Crystal  Space group  Case  Theory  Result
BiTaTe4  P-6m2  -  rev-vdW-DF2  density of states within about 0.2 eV of the Fermi level 0.888 states/eV per atom
NbRh  P4/mmm  -  DFT-PBEsol  density of states within about 0.2 eV of the Fermi level 0.809 states/eV per atom; mean Fermi velocity 6.151 10⁵ m/s; Drude plasma energy (mean over directions) 7.723 eV; Drude plasma energy (in the basal plane) 7.662 eV; Drude plasma energy (along c) 7.844 eV; resistivity times mean free path, ρλ (mean over directions) 5.635 10⁻¹⁶ Ω m²
tetragonal scandium indium aluminum arsenide (ScInAl2As4)  P4/mmm  -  revPBE  density of states within about 0.2 eV of the Fermi level 0.310 states/eV per atom
tetragonal Hf4CN3  I4/mmm  -  DFT-PBEsol  density of states within about 0.2 eV of the Fermi level 0.257 states/eV per atom
tetragonal In-Bi compound InBi  P4/mmm  -  PBEsol+D3(BJ)  density of states within about 0.2 eV of the Fermi level 0.532 states/eV per atom; mean Fermi velocity 9.801 10⁵ m/s
orthorhombic ytterbium silicide (YbSi)  Cmcm  (100) in-plane biaxial strain of +2%  DFT-PBEsol  density of states within about 0.2 eV of the Fermi level 1.942 states/eV per atom
cubic Mn-Rh-Ti compound MnRh2Ti  Fm-3m  -  vdW-DF-C09  density of states within about 0.2 eV of the Fermi level 0.337 states/eV per atom; spin polarisation near the Fermi level -18.17 %; largest spin moment on one atom 3.627 μB
SnSi2  P6/mmm  at 3 GPa  revPBE  density of states within about 0.2 eV of the Fermi level 0.515 states/eV per atom; mean Fermi velocity 12.04 10⁵ m/s